Calculated properties

- clean (100) surface of germanium with p(2×2) ordering of buckled dimers, S atom (bonded to 2 H, and to Ge of the surface) of intact adsorbed H2S, coverage 0.78 per nm²: r2SCAN ΔSCF on r2SCAN+rVV10 geometries (remark: its lab check passed, but had no case like this; less sure, as electrons probably drifted into a level that the hole pulls down) S 2p3/2 BE (vs. E_vac of the adsorbate-free surface, one-point calibration to experiment) 169.24 eV
- amorphous In-Ga-Zn-O (In:Ga:Zn = 2:3:1), O atom (bonded to 2 Ga and 1 Zn at 1.81 to 2.11 Å), defect-free, quenched sample 3: r2SCAN with semicore states (remark: such values missed their lab check; a learned potential made the glass) oxygen-17 quadrupolar coupling C_Q -4.26 MHz
- amorphous In-Ga oxide (In:Ga = 1:5), O atom (bonded to 1 In and 2 Ga; 3.68 Å from the defect) at an O vacancy (charge 0; the missing O was bonded to 3 Ga; nearest metals Ga at 1.5 Å, Ga at 2.0 Å, Ga at 2.1 Å, In at 3.5 Å and Ga at 3.7 Å): r2SCAN meta-GGA (remark: not checked against measurements; a learned potential made the glass; with the core hole its sign may differ) O 1s BE shift (initial state only) vs. mean O BE of the defect-free film -0.09 eV, initial-state ΔBE(O 1s) vs. the same atom without the defect -0.04 eV
- Ba-alloyed RP Sr4Ti3O10 (1 Sr → Ba per 2 f.u.), stress-free, space group Amm2: r2SCAN+rVV10 (remark: not checked against measurements) calculated band-gap energy 2.23 eV
- H-saturated diamond(111) surface with each top C bearing one H, etch step (*C)2CH2 + H(g) → (*C)CH3 + *C• (H• breaking the C-C back bond; once the site has reacted with 1 H2), 0.88 nm² cell: HSE06-D3(BJ)//r2SCAN+rVV10 (remark: not checked against measurements) adsorption energy of the reactant in the initial state, negative when bound 0.01 eV
- additional B atom in a-Ti42Si8N50, in one cell, at the highest saddle of the easiest endless path, with nearby atoms N 1.50, N 1.52, Ti 2.13, Ti 2.13, Ti 2.27, Ti 2.34, Ti 2.47, Ti 2.65 Å away, without zero-point energy: PBEsol on rescaled r2SCAN geometries (remark: not checked against measurements; a most stable site has a host atom moved to another place, and a lower one may have been missed; for H in metallic glasses such barriers are mostly above the measured ones; a learned potential made the glass) E_a for diffusion 3.23 eV
- bare GaN(10-10) surface, surface N atom (bonded to 3 Ga, and to Mg of the adsorbate; level with the adsorbate-free surface's top heavy atom) beside intact adsorbed MgCp2, coverage 1.01 per nm²: r2SCAN on r2SCAN+rVV10 geometries (remark: partly dissociated, with a bond stretched by over 18%) N Bader charge (ground state) -1.70 e, Bader charge on N in the core-hole state, including the charge of the hole -1.39 e
- the reaction Ir(C2H4)2(acac)* → Ir(C2H4)(acac)* + C2H4* on Ir(211) precovered with 7.7 CO per nm², 1.82 nm² cell, acac: acetylacetonate: r2SCAN+rVV10//rev-vdW-DF2 (remark: the same calculation in rev-vdW-DF2 missed its lab check on clean surfaces' barriers; DFT didn't follow the whole path) forward activation barrier from the adsorbed reactant 1.19 eV, E_TS − E(gas-phase reactant) -0.33 eV
- V_O complex with 2 N replacing 2 neighboring O, near the a-Al2O3/a-SiO2 interface, 0.6 Å into the amorphous Al2O3 from interface 1: HSE06 hybrid DFT (remark: one site in one model) spin-only total magnetic moment of the supercell, charge state -2 0.00 μ_B
- vanadium(III) nitride (space group P-6m2, No. 187), Ge dissolved, rich limits set by the pure elements or spontaneous vacancies, ignoring other compounds: RPBE on r2SCAN geometries (remark: the same calculation in r2SCAN missed its lab check; this route is in doubt) activation energy for V-vacancy-mediated diffusion at equilibrium under V-rich conditions, referenced to the most stable site 6.60 eV, activation energy for N-vacancy-mediated diffusion at equilibrium under V-rich conditions, referenced to the most stable site 3.93 eV, activation energy for V-vacancy-mediated diffusion at equilibrium under N-rich conditions, referenced to the most stable site 4.22 eV, activation energy for N-vacancy-mediated diffusion at equilibrium under N-rich conditions, referenced to the most stable site 9.33 eV
- Cl-passivated 2×1 Si(100) surface with each dimer atom capped by a single Cl, one impact of a neutral 25 eV He atom, incident along the normal, aimed at a point 0.1 Å from the highest Si atom, on a line that passes 0.75 Å from Cl 1.9 Å above the top and 0.10 Å from Si at the top, slab at 0 K: PBEsol on r2SCAN geometries (remark: not checked against measurements; one trajectory, not a mean) lasting change in total energy on going from the undisturbed target and free incident particle to the relaxed target plus any departed particles at rest 3.59 eV
- bilayer of MoSiGeN4 (N-Si-N-Mo-N-Ge-N from the bottom) on WSi2N4 in AbBcBbA CbBaBbC stacking, sites lettered from the bottom, anions in capitals, strained to a common lattice: r2SCAN+rVV10 (remark: not checked against measurements) energy above the AbBcBbA BaAcAaB stacking 44.42 meV per unit cell, d_int (distance between the layers' facing atomic planes) 3.128 angstrom, ΔV (top vacuum − bottom vacuum) -577.4 mV, in-plane rigid-layer mode frequency 8.5 cm^-1, ω_LBM (rigid layers) 27.4 cm^-1, net number of electrons transferred per unit area from the lower layer to the upper layer 0.03 ×10¹² cm⁻²
- 4H-SiC (space group P63mc), Mg on Si's site next to P on C's site, in its lowest form at each charge: HSE06 hybrid DFT (remark: the spin is unsure; not checked against measurements) defect level E(+1/0) − E_v, hydrostatic strain with ΔV/V₀ = -1.5% 0.514 eV, defect level E(+1/0) − E_v, hydrostatic strain with ΔV/V₀ = +1.5% 0.494 eV, (+1/0) charge transition level above the VBM at -2% biaxial strain in the (001) plane 0.453 eV, (+1/0) charge transition level above the VBM at +2% biaxial strain in the (001) plane 0.412 eV, thermodynamic transition level (+1/0) relative to the valence band maximum, uniaxial stress along [100] giving -1% strain, energetically preferred orientation 0.434 eV, thermodynamic transition level (+1/0) relative to the valence band maximum, uniaxial stress along [100] giving +1% strain, energetically preferred orientation 0.450 eV
- gaseous WCl5(OtBu), name: (tert-butoxo)pentachlorotungsten: G0W0@ωB97X-D3(BJ)//ωB97X-D3(BJ) (remark: not checked against measurements) ionisation energy of occupied level 19, counted from the highest, degenerate levels grouped 24.6 eV, ionisation energy of occupied level 20, counted from the highest, degenerate levels grouped 25.6 eV, ionisation energy of occupied level 21, counted from the highest, degenerate levels grouped 25.7 eV, ionisation energy of occupied level 22, counted from the highest, degenerate levels grouped 32.0 eV
- hydroxylated (110) face of rutile SnO2 with 4.7 terminal OH and 4.7 bridging OH per nm², reaction O-GaCl2* + H2O → O-GaCl(OH)* + HCl (co-reactant's ligand exchange; following O-H* + GaCl3 → O-GaCl2* + HCl; the grafted Ga is bonded to one O and one OH of the surface), 1.29 nm² cell: RPBE//r2SCAN+rVV10 (remark: not checked against measurements; sensitive to the slab's thickness) ΔE_ads before reaction (negative if bound) -0.32 eV, E_rxn (separated products vs. separated reactants) 0.41 eV, energy change from the separated reactants to the separated products, at the energetically preferred site found 0.28 eV, energy of reaction from isolated reactants to adsorbed products, before any product desorbs 0.50 eV, ΔE_des of the gaseous product -0.09 eV
- the gas-phase protolysis Si(CH3)3(NH2) + NH3 → Si(CH3)2(NH2)2 + CH4: CCSD(T)//ωB97X-D3(BJ) (remark: the same calculation in ωB97M-V missed its lab check on activation energies) activation enthalpy at 298 K relative to the separated reactants on the singlet surface 196.2 kJ/mol